transition-state theory on optB88-vdW//r2SCAN+rVV10 gives the reaction WCl5 → WCl4* + Cl* on amorphous SiO2 film surface with an areal OH density of 4.1/nm² (1.45 nm² supercell, gas pressure 10 Pa) (remark: r2SCAN+rVV10 missed its lab check on sticking probabilities; one patch of a glass that a learned potential made; the slab has a lower form; with estimated vibrations) a log10 of the rate constant from the adsorbed state in s⁻¹ at 250 °C of -14.1.
ωB97M-V/SMD//B3LYP-D4 predicts that aqueous Si–N bond hydrolysis in the silicon nitride model cluster Si(NHSiH3)2(NH2)-NH2 with assistance from H2PO4⁻ (3 additional explicit water molecules, 1 M etchant, associative mechanism) (remark: this method missed its lab check) has a ΔG(separated reactants → reactant complex) at 25 °C of 22.4 kJ mol⁻¹, a Gibbs energy of activation Δ‡G for TS1 measured from the isolated reactants (formation of the Si-O bond, 25 °C) of 33.7 kJ mol⁻¹, a ΔG(INT1, adduct) at 25 °C relative to separated reactants of -11.9 kJ mol⁻¹, a free energy of the hydrogen-transfer transition state TS2 with respect to the isolated reactants at 25 °C of 28.8 kJ mol⁻¹, a Gibbs free energy of the second intermediate (adduct) relative to the separated reactants at 25 °C of -23.8 kJ mol⁻¹ and a G_rel of the 3rd TS (Si-O bond-forming step, T = 25 °C, zero at separated reactants) of 18.6 kJ mol⁻¹.
RPBE//rev-vdW-DF2 predicts that the elementary step SiBr2Cl2* → SiBr2Cl* + Cl* over the silicon-terminated (021) facet of C49-phase TiSi2 (axis convention a < c < b) (remark: not checked against measurements) has a ΔE_r (each adsorbed species calculated separately) of -0.67 eV.
ωB97M-V/SMD//B3LYP-D4 predicts that the third transition state in the aqueous cleavage of the Hf-O bond of Hf(OH)3-OHf(OH)3 (a cluster model of HfO2) by HF2⁻ (2 further explicit waters, etchant at 1 mol/L, a path on which the metal first binds the new group; at this point: Hf-F forms) has a Hf–O(leaving group) Wiberg bond index of 0.48, a partial charge on the central Hf from IAO population analysis of 1.83 e, an intrinsic atomic orbital (IAO) charge of the departing oxygen of -0.82 e and a forming-bond Hf–F Wiberg index of 0.06.
CCSD(T)//ωB97X-D3(BJ) gives the gas-phase ion-pair formation e⁻ + Si(nPr)F3 → Si(nPr)F2⁺ + F⁻ + e⁻ (remark: not checked against measurements) a thermodynamic energy threshold E_thr at 0 K of 10.94 eV.
ωB97M-V/SMD//B3LYP-D4 predicts that F⁻ attack on a SiH(GeH3)F-GeH3 cluster representing SiGe with Si–Ge bond rupture in aqueous medium (3 additional explicit water molecules, 1 M etchant, associative mechanism) (remark: this method missed its lab check) has a ΔG(separated reactants → reactant complex) at 25 °C of 30.7 kJ mol⁻¹, a ΔG(INT1, adduct) at 25 °C relative to separated reactants of 1.4 kJ mol⁻¹, a ΔG of TS2 vs. separated reactants (Si–Ge cleavage, 25 °C) of 36.7 kJ mol⁻¹, a ΔG(IM2) relative to isolated reactants (bond cleaved, new group on central atom, T = 25 °C) of 30.0 kJ mol⁻¹, a free-energy change for forming the third intermediate (cleaved bond, new group at the reaction centre) from the separated reactants at 25 °C of 32.9 kJ mol⁻¹ and a fourth transition-state free energy with respect to infinitely separated reactants (hydrogen transfer, 25 °C) of 34.8 kJ mol⁻¹.
HSE06 on r2SCAN+rVV10 geometries predicts that a free-standing (001) slab of polar orthorhombic (Pca21) ZrO2 with 6 cation layers (27 Å² surface cell with 1 N on the positive face and 1 F on the negative, each in place of one O, polar along [001]) (remark: not checked against measurements) has a surface energy per unit area (mean of both faces, relative to the crystal and free HF and NH3 and H2O at 0 K) of 2.02 J/m2, an energy relative to the bulk monoclinic (P21/c) phase and free HF and NH3 and H2O at 0 K of 623.9 meV per cation, a polymorph energy of the bulk from which the slab was cut, measured from the monoclinic (P21/c) bulk of 62.7 meV per cation and a vacuum level difference between the polar faces (positive minus negative) of 0.63 eV.
PBEsol ΔSCF on r2SCAN+rVV10 geometries predicts that a surface Al atom (bonded to F and 4 O, and to S of the adsorbate; 1.7 Å below the adsorbate-free surface's top heavy atom) beside intact adsorbed EtSH on F-terminated amorphous Al2O3 (7.2 F nm⁻²) (adsorbed at a surface density of 0.90 × 10¹⁴ per cm²) (remark: its lab check passed, but had no case like this; one small patch, and a learned potential made the glass; the surface is metastable, as it has a lower form; its calibration, in a metal, may not carry over; a bond of the surface opens) has an Al 2p3/2 binding energy (referenced to the vacuum level of the adsorbate-free surface, calibrated to one measured line) of 81.27 eV.
DFT-r2SCAN predicts that a Ga atom (bonded to 4 O at 1.82 to 1.88 Å) (the lower in coupling of 2 such) in reduced-density amorphous InGaZnO4 (ρ = 5.24 g cm⁻³) (quenched, defect-free, sample ID 5) (remark: such values missed their lab check; a learned potential made the glass) has a ⁷¹Ga QCC (C_Q) of 12.0 MHz and an electric-field-gradient (EFG) asymmetry η of 0.23.
HSE06 ΔSCF on r2SCAN+rVV10 geometries predicts that a B atom (bonded to 3 F, and to O of the surface) of intact adsorbed BF3 on am-HfO2 with a surface OH concentration of 6.7 per nm² (adsorbed at a surface density of 0.84 × 10¹⁴ per cm²) (remark: its lab check passed, but had no case like this; one small patch, and a learned potential made the glass; a bond of the surface opens) has a B 1s binding energy (referenced to the vacuum level of the adsorbate-free surface, calibrated to one measured line) of 198.55 eV.
r2SCAN-D4/SMD//B3LYP-D4 with no outer waters gives the aqueous conversion of C8H5O4⁻ (singlet, protonated at carboxyl O) to C8H5O4⁻ (singlet, closed by a hydrogen bond from an acidic OH to another of its oxygens, protonated at carboxyl O) (ligand, in any protonation state: phthalate) (remark: not checked against measurements) a standard Gibbs free energy change at 25 °C of -28.1 kJ mol⁻¹.
RPBE predicts that a single Cl adatom on Co(0001) has a minimum adatom–Co distance in the ground-state adsorption geometry of 2.38 Å, an adatom height at the lowest-energy site, relative to the outermost atom of the clean surface of 1.91 Å, a net atomic charge from Bader analysis at the most stable site of -0.54 e, an abs(μ_spin) on the adatom (Hirshfeld, lowest site) of 0.10 μB and a hcp versus fcc hollow energy difference, hcp minus fcc of -0.034 eV.
DFT-r2SCAN predicts that an O atom (bonded to 2 In and 1 Zn; 3.56 Å from the defect) at an O vacancy (charge +2; the missing O was bonded to 4 In; nearest metals In at 2.4 Å, In at 2.6 Å, In at 2.6 Å, In at 2.7 Å and Ga at 3.8 Å) in amorphous indium gallium zinc oxide with an atomic ratio of In:Ga:Zn = 3:2:1 (remark: not checked against measurements; a learned potential made the glass; without the cell's charged background, about 0.2 eV higher per unit of positive charge; with the core hole its sign may differ) has an initial-state chemical shift of the O 1s binding energy from its mean in the defect-free film of -0.53 eV and an initial-state O 1s core-level binding energy shift relative to the same atom in the defect-free structure of 0.14 eV.
r2SCAN+rVV10 predicts that the reaction Ru(EtCp)2 → C14H17Ru* + H* (by C-H scission; Ru(EtCp)2 = bis(ethylcyclopentadienyl)ruthenium) at a full inhibitor layer of hexafluoroacetylacetone (enol) (bound by Hhfac → C5HO2F6* + ½ H2; 2.7 per nm²), less one molecule per cell, on bare Cu(111) (1.48 nm² cell) (remark: not checked against measurements; the inhibitors move aside, over an unknown barrier) has a ΔE, separated reactants → adsorbed products of -0.91 eV.
r2SCAN on r2SCAN+rVV10 geometries predicts that a free-standing (111) film of 5 cation layers cut from polar orthorhombic (Pca21) Hf0.5Zr0.5O2 (polar axis c, Hf and Zr in alternate planes, at -3% biaxial strain, bare, faces named by its polarization as cut) (remark: not checked against measurements) has a bulk energy difference ΔE (equally strained parent crystal minus unstrained monoclinic P21/c) of 148.9 meV per cation.
PBEsol ΔSCF on HSE06 geometries gives an In atom (bonded to 4 O at 2.08 to 2.29 Å and 1 In at 3.00 Å; 2.0 Å from the defect's centre; 6.0 Å into the amorphous InGaZnO4 from the interface) at an O vacancy (charge 0; 6.4 Å into the amorphous InGaZnO4 from the interface) in a stack of amorphous Al2O3 on amorphous InGaZnO4 (remark: atoms' shifts narrowly missed their lab check; one small model of the interface) a ΔBE (In 3d, same atom, with defect minus without) of -0.24 eV, an initial-state component of the In 3d CLS vs. the same atom in the defect-free cell of 0.33 eV and a contribution of final-state screening to the indium 3d XPS shift compared with the same atom without the defect of -0.57 eV.
PW6B95-D3(BJ)//ωB97X-D3(BJ) predicts that the gas-phase abstraction reaction of Cl atoms with In(CH3)3 to give In(CH2)(CH3)2 and HCl (remark: the same calculation in ωB97M-V missed its lab check on activation energies; the saddle lies below the separated products) has a H(TS) − H(separated reactants) at 298 K on the doublet (S = 1/2) surface of -33.2 kJ mol⁻¹.
PBE0-D3(BJ) gives gaseous B(OMe)3 a d(B-O), centre to ligand of 1.363 Å, an IAO atomic charge at the B centre of 0.69 e and a Bader partial charge on the B centre of 2.38 e.
ωB97M-V//r2SCAN+rVV10 with a CCSD(T) cluster correction predicts that the etch step (*N)2(*NH)Si(NH2) + HF(g) + HF(g) → (*N)2(*NH)SiF + HF(g) + NH3(g) (HF replacing NH2, with a second HF as the proton's relay) on β-Si3N4(0001) with 6.0 NH2 and 6.0 NH per nm² (1.50 nm² cell) (remark: r2SCAN+rVV10 missed its lab check on barriers; a higher saddle may lie on the way; the saddle covers only a later part of the step) has an E_act relative to an intermediate state of 1.15 eV and a ΔE_TS (relative to the separated reactants) of -0.15 eV.
r2SCAN on PBEsol geometries gives randomly placed Ir atoms on Al sites in IrAl [Pm-3m] (11.8 per 100 lattice sites, or 24% of the Al sites) (remark: a cell changed shape, which a film might not allow) an approximate relative contribution of iridium to the PDOS at E_F of 100 % and an approximate relative contribution of aluminum to the PDOS at E_F of 0.0 %.
DFT-HSE06 predicts that interstitial H in CaF2 [Fm-3m] has a closest hydrogen–fluorine distance, charge state +1 of 1.11 Å.
DFT-r2SCAN gives a TaN(001)/a-Al2O3/TaN(001) stack with 4.8 additional O atoms per nm² (interface ID: 1) (remark: one small model of the interface) an interfacial N–Al bond density between electrode and oxide of 0.8 per nm², a mean electrode-to-oxide N-Al bond length of 1.98 Å, an interfacial Ta–O bond density between electrode and oxide of 10.3 per nm² and a mean electrode-to-oxide Ta-O bond length of 1.95 Å.
RPBE predicts that NiAl [Pm-3m, cubic] (under equibiaxial tensile strain in the (100) plane, relaxed along the normal) has an average in-plane true stress at 0.8% biaxial strain of 1.25 GPa, an average in-plane true stress at 2% biaxial strain of 3.26 GPa, an average in-plane true stress at 4% biaxial strain of 6.58 GPa and an average in-plane true stress at 6% biaxial strain of 9.77 GPa.
HSE06 on r2SCAN geometries predicts that an O atom (bonded to 2 In, 1 Ga and 1 Zn; 2.59 Å from the defect) at an O vacancy holding two H (charge 0; as two H on metals; the missing O was bonded to 2 In and 2 Zn; nearest metals Zn at 2.0 Å, In at 2.1 Å, In at 2.2 Å, Zn at 2.5 Å and Zn at 3.4 Å) in amorphous In-Ga-Zn oxide (In:Ga:Zn = 2:1:1) (remark: such values missed their lab check; a learned potential made the glass) has a ¹⁷O quadrupole coupling C_Q (eQV_zz/h) of -2.95 MHz.
PBEsol on HSE06 geometries gives a Si dangling bond (backed by two Si and one O) (charge +1; 1.1 Å into the Si from the interface; nearest its centre are Si at 0.0 Å, O at 1.6 Å and Si at 2.3 Å) in a stack of HfO2/Si(001) stack (remark: atoms' shifts narrowly missed their lab check; one small model of the interface) a defect-induced initial-state Si 2p core-level shift for one atom 0.0 Å from the defect center of 1.22 eV, a defect-induced initial-state O 1s core-level shift for one atom 1.6 Å from the defect center of 0.76 eV, an initial-state Si 2p core-level shift (CLS) in binding energy due to the defect for a single atom at 2.3 Å from its centre (lower in value of 2 inequivalent sites there) of 0.54 eV, a change in Si 2p binding energy on introducing the defect (initial-state model, single atom, higher in value of 2 kinds of site 2.3 Å from the defect centre) of 0.62 eV, a defect-induced initial-state Si 2p core-level shift for one atom 3.1 Å from the defect center of 0.35 eV and a defect-induced initial-state Si 2p core-level shift for one atom 3.2 Å from the defect center of 0.42 eV.
r2SCAN+rVV10 gives wurtzite AlN with Ca on 16.7% of the cation sites and Si on 16.7% of the cation sites ((0001) film at -2% biaxial strain, one quasi-random Al32Ca8Si8N48 cell) an effective coordination of Al atoms of 3.8, a mean bond distance of Al to its bonded neighbours of 1.877 Å, an effective coordination of Ca atoms of 4.0, a mean bond distance of Ca to its bonded neighbours of 2.235 Å, an effective coordination of Si atoms of 3.8 and a mean bond distance of Si to its bonded neighbours of 1.760 Å.
scalar-relativistic Hartree-Fock predicts that an isolated neutral H–Fe atom pair (b = 0 trajectory on the lowest electronic state found, as a function of relative translational energy) (remark: not checked against measurements) has a minimum approach distance at an energy of 1000 eV of 0.1528 Å and a minimum approach distance at an energy of 3000 eV of 0.0750 Å.
r2SCAN-D4//ωB97X-D3(BJ) predicts that the dipolar dissociation (DD) channel e⁻ + SiCl(NH2)2 → Cl⁻ + [Si(NH2)2]⁺ + e⁻ (gas phase) (remark: not checked against measurements) has a thermodynamic energy threshold E_thr at 0 K of 7.44 eV.
RPBE predicts that cobalt on the Ru sublattice at the Σ3 (111)[1-10] symmetric tilt grain boundary in RuAl with the CsCl structure (boundary loaded with 1.62 solute atoms per nm²) (remark: not checked against measurements) has a segregation energy from the same sort of site in bulk RuAl (negative if bound) at the most stable site of -0.09 eV.
RPBE//rev-vdW-DF2 predicts that breakdown of BHN(CH3)2 already adsorbed on molybdenum (321) into N(CH3)2* and BH* has an energy barrier for the surface reaction from the adsorbed initial state of 0.74 eV.
scalar-relativistic r2SCAN gives an isolated neutral C–Cr atom pair (lowest-energy electronic state found) an energy of the second-lowest electron configuration found relative to the lowest at r = 1 Å of 0.71 eV, an energy of the second-lowest electron configuration found relative to the lowest at r = 1.1 Å of 0.50 eV, an energy of the second-lowest electron configuration found relative to the lowest at r = 1.2 Å of 0.39 eV, an energy of the second-lowest electron configuration found relative to the lowest at r = 1.3 Å of 0.36 eV and an energy of the second-lowest electron configuration found relative to the lowest at r = 1.4 Å of 0.37 eV.
r2SCAN+rVV10 gives Ta_2 on clean GaN(10-10) (lowest-energy isomer identified, without surface reaction) (remark: this method missed its lab check; rests on an intact structure that is metastable against reacting with the surface) an average adatom–adatom binding energy per atom of the cluster, isolated-adatom reference (positive = attractive) of -0.27 eV, an energy cost of splitting off one atom as an isolated adatom of -0.54 eV, a formation energy per metal atom (reference: bulk metal) of 2.46 eV and a cohesive energy per atom of the adsorbed cluster, including its bonding to the surface, vs. free atoms (positive = bound) of 5.85 eV.